Calculated properties

1. IrNi3La2Ge4 in P-4m2: r²SCAN relative change in magnetic moment per unit volumetric strain, (dM/M)/(dV/V) 2.53, bulk modulus (K) 128 GPa
2. AlFe3Mn in P21/c: r²SCAN relative change in magnetic moment per unit volumetric strain, (dM/M)/(dV/V) 0.80, bulk modulus (K) 124 GPa
3. InMnTi2 in P4/mmm: r²SCAN relative change in magnetic moment per unit volumetric strain, (dM/M)/(dV/V) 2.35, bulk modulus (K) 89.2 GPa
4. Sc in R-3m: r²SCAN relative change in magnetic moment per unit volumetric strain, (dM/M)/(dV/V) 0.04, bulk modulus (K) 55.8 GPa [measured: Sc (P63/mmc): bulk modulus 56.7 GPa (298 K)]
5. Mn2ZrBC in Cmcm: r²SCAN relative change in magnetic moment per unit volumetric strain, (dM/M)/(dV/V) 2.71, bulk modulus (K) 189 GPa
6. CuPd6Co2 in Fmmm: r²SCAN relative change in magnetic moment per unit volumetric strain, (dM/M)/(dV/V) 0.12, bulk modulus (K) 175 GPa
7. RhFe4Nb in F-43m: r²SCAN relative change in magnetic moment per unit volumetric strain, (dM/M)/(dV/V) 0.97, bulk modulus (K) 184 GPa
8. AlAuBa2 in R3m: r2SCAN+rVV10 relative change in magnetic moment per unit volumetric strain, (dM/M)/(dV/V) -2.71, bulk modulus (K) 13.5 GPa
9. InLa5Ge2 in I4/mcm: r²SCAN relative change in magnetic moment per unit volumetric strain, (dM/M)/(dV/V) 1.41, bulk modulus (K) 36.3 GPa
10. Co2Rh5Pt5 in C2/m: r²SCAN relative change in magnetic moment per unit volumetric strain, (dM/M)/(dV/V) 2.25, bulk modulus (K) 244 GPa
11. Li2RuO3 in C2/m: r²SCAN relative change in magnetic moment per unit volumetric strain, (dM/M)/(dV/V) 0.05, bulk modulus (K) 126 GPa
12. Pt6CrMg in P4/mmm: r²SCAN relative change in magnetic moment per unit volumetric strain, (dM/M)/(dV/V) 0.76, bulk modulus (K) 220 GPa
13. Eu2LiSi3 in C2/m: r²SCAN relative change in magnetic moment per unit volumetric strain, (dM/M)/(dV/V) 0.02, bulk modulus (K) 55.0 GPa
14. CuPd6Ni in P4/mmm: r²SCAN relative change in magnetic moment per unit volumetric strain, (dM/M)/(dV/V) 1.57, bulk modulus (K) 180 GPa
15. Y3Sc3RhSi2 in Amm2: r²SCAN relative change in magnetic moment per unit volumetric strain, (dM/M)/(dV/V) 0.36, bulk modulus (K) 82.1 GPa
16. ZnPd6Cr in P4/mmm: r²SCAN relative change in magnetic moment per unit volumetric strain, (dM/M)/(dV/V) 0.70, bulk modulus (K) 169 GPa
17. Ga5Mn in I4/mcm: r²SCAN relative change in magnetic moment per unit volumetric strain, (dM/M)/(dV/V) 1.25, bulk modulus (K) 66.0 GPa
18. CeBaI4 in C2/c: r2SCAN+U relative change in magnetic moment per unit volumetric strain, (dM/M)/(dV/V) 0.94, bulk modulus (K) 19.7 GPa
19. Ga6MnLa in P4/mmm: r²SCAN relative change in magnetic moment per unit volumetric strain, (dM/M)/(dV/V) 1.20, bulk modulus (K) 74.4 GPa
20. GaFePt2 in I4/mmm: r²SCAN relative change in magnetic moment per unit volumetric strain, (dM/M)/(dV/V) 0.35, bulk modulus (K) 209 GPa
21. La3AgZn2 in P4/mmm: r²SCAN relative change in magnetic moment per unit volumetric strain, (dM/M)/(dV/V) -0.87, bulk modulus (K) 50.6 GPa
22. AlAuNb6 in Pm-3: r²SCAN relative change in magnetic moment per unit volumetric strain, (dM/M)/(dV/V) 5.17, bulk modulus (K) 179 GPa
23. Ga4Co in Im-3m: r²SCAN relative change in magnetic moment per unit volumetric strain, (dM/M)/(dV/V) 1.40, bulk modulus (K) 96.7 GPa
24. BiAg2Ba5 in I4/mcm: r²SCAN relative change in magnetic moment per unit volumetric strain, (dM/M)/(dV/V) 0.00, bulk modulus (K) 20.2 GPa